Calculated properties

formula, space group, case, functional, remark, result, experiment
orthorhombic LiIn₂AsTeSe, Imm2, -, r2SCAN+rVV10, -, modulus of elasticity in shear 17 GPa; Young's modulus E 44 GPa, -
monoclinic Zn₂₃Be₂S₂₄, Cm, point defect v_Zn×, r2SCAN meta-GGA, -, net moment change per monovacancy (ΔM_vac) 0.00 Bohr magnetons, -
AlVO3, R-3, (10-14) surface, r2SCAN meta-GGA, -, surface energy per unit area 1.7 J m⁻², -
orthorhombic Cs₂SiP₂, Ibam, (010) facet, r2SCAN+rVV10, -, IP 2.0 eV, -
monoclinic Ca₃La₂Te₂O₁₂, P2₁/c, (111̄) facet, r2SCAN meta-GGA, perhaps lowered by a distortion, surface energy per unit area 1.0 J m⁻², -
triclinic Cu₃₁S₁₆, P1, -, r2SCAN meta-GGA, -, density 5.93 g/cm3; energy relative to competing phases 30 meV atom⁻¹; energy of cohesion 3.77 eV atom⁻¹; density of states at the Fermi energy 0.30 per eV per atom, "Cu31S16 (djurleite, P21/c): density = 5.73 g/cm³ (X-ray density, powder XRD refinement)"
CaLu4ZrN6, C2/m, -, HSE06 hybrid DFT, -, calculated E_gap 1.0 eV, -
trigonal Zn₂Sc₃In₅Sn₂O₁₈, P3, (112̄0) facet, r2SCAN meta-GGA, -, surface energy per unit area 1.6 J m⁻², -